{"formula": "GaAs", "sg": "No. 216", "case": "ordered alloy with Mn substituting for 1 of 8 Ga atoms, charge-neutral Ga7MnAs8 cell with F-43m symmetry, sheared on the (111) plane in the [11-2] direction, remaining stresses relaxed to zero", "xc": "DFT-r2SCAN", "deformation energy (21% strain in shear) [meV/atom]": 75.5, "deformation energy (24.5% strain in shear) [meV/atom]": 99.6, "deformation energy (28% strain in shear) [meV/atom]": 125.6, "deformation energy (31.5% strain in shear) [meV/atom]": 153.2, "deformation energy (33.3% strain in shear) [meV/atom]": 167.9, "deformation energy (35% strain in shear) [meV/atom]": 181.3}
{"formula": "Al3Sc", "sg": "No. 221", "case": "ordered fcc (L1_2), tensile axis ∥ [210], σij = 0 except for the axial component", "xc": "DFT-r2SCAN", "d(Al–Al) (most elongated Al–Al bond, tensile strain ε = 12.5%) [angstrom]": 3.236, "d(Al–Al) (most elongated Al–Al bond, tensile strain ε = 15%) [angstrom]": 3.318, "d(Al–Al) (most elongated Al–Al bond, tensile strain ε = 17.5%) [angstrom]": 3.398, "d(Al–Al) (most elongated Al–Al bond, tensile strain ε = 18.8%) [angstrom]": 3.439, "d(Al–Al) (most elongated Al–Al bond, tensile strain ε = 20%) [angstrom]": 3.485}
{"formula": "Ge(001)-(2×1):Cl", "case": "reaction GeCl2(g) + Cl* → GeCl3* (insertion in a surface bond) at a surface Sn atom next to Ge, surface supercell of 2.56 nm²", "xc": "transition-state theory on r2SCAN+rVV10", "remark": "not checked against measurements", "log10 of the reaction rate per free site in s⁻¹ from the gas at 1 Torr and 300 °C": 1.4, "log10 of the reaction rate per free site in s⁻¹ from the gas at 1 Torr and 400 °C": 1.3, "log10 of the reaction rate per free site in s⁻¹ from the gas at 1 Torr and 500 °C": 1.3, "log₁₀ of the first-order rate constant for reaction from the adsorbed state, in s⁻¹, at 300 °C": 9.8, "log₁₀ of the first-order rate constant for reaction from the adsorbed state, in s⁻¹, at 400 °C": 10.2, "log₁₀ of the first-order rate constant for reaction from the adsorbed state, in s⁻¹, at 500 °C": 10.5}
{"formula": "NH2NH adsorbed on Rh(211) precovered with 1.7 (Cp) per nm²", "case": "1.78 nm² cell", "xc": "r2SCAN+rVV10//rev-vdW-DF2", "remark": "the same calculation in rev-vdW-DF2 missed its lab check on clean surfaces; the search may have missed a lower arrangement of the layer; the slab's lower magnetic state isn't used", "formation energy relative to NH3(g) and H2(g) [eV]": 0.58}
{"formula": "Zn_Al near the a-Al2O3/a-InGa3Zn2O8 interface", "case": "4-coordinated site (all O) in amorphous Al2O3, 2.0 Å away from interface 2", "xc": "DFT-HSE06", "remark": "one site in one model; a metastable level; this method missed its lab check", "Fermi level above the amorphous InGa3Zn2O8 VBM at which charge states 0 and -1 have equal formation energy [eV]": 1.54, "CTL (0/-1) depth below the a-InGa3Zn2O8 CBM [eV]": 1.32, "Fermi level above the amorphous Al2O3 VBM at which charge states 0 and -1 have equal formation energy [eV]": 1.20, "CTL (0/-1) depth below the a-Al2O3 CBM [eV]": 4.23}
{"formula": "monoclinic HfO2", "sg": "No. 14", "case": "Y-for-Hf substitution paired with a Zr-for-Hf substitution, +1 charge state, S = 1, near-C1 symmetry", "xc": "DD-PBE0 on HSE06 geometries", "net spin magnetization summed over all Hf sites [electrons]": -0.06, "net spin magnetization summed over all O sites [electrons]": 2.06, "net spin magnetization summed over all Y sites [electrons]": -0.01, "net spin magnetization summed over all Zr sites [electrons]": 0.00}
{"formula": "surface reaction Si3H8* → SiH3SiHSiH3* + H* on silicon-terminated TaSi2(10-12) precovered with 3.9 N(CH3)2/nm²", "case": "A = 1.53 nm²", "xc": "harmonic transition-state theory on optB88-vdW//rev-vdW-DF2", "remark": "the same calculation in rev-vdW-DF2 missed its lab check on clean surfaces' barriers; the saddle has no imaginary mode on a rigid slab; the layer rearranges into a higher form than its reference, and a lower one may exist; the saddle is mainly another motion than the bond's breaking", "log10 of the unblocked reaction probability per gas-surface encounter at 300 °C (no blocking by the layer)": -12.3}
{"formula": "rutile SnO2", "case": "N-for-O substitution paired with a Zn-for-Sn substitution, charge -2, spin 1/2, about C2v symmetry, nucleus: Zn with 1 N at 2.06 Å and 5 O at 2.06 to 2.14 Å, part of the defect, 2.06 Å from the atom with the most spin", "xc": "PBEsol on HSE06 geometries", "spin density integrated over the atom's Voronoi cell [electrons]": 0.005}